Calculated properties

We ran DFT-r2SCAN on La₂Rh₄GaGe₃ [P4̄m2] and found that its Ga NQCC (absolute value) is 11.2 MHz and its highest Ga NQR frequency is 5.58 MHz.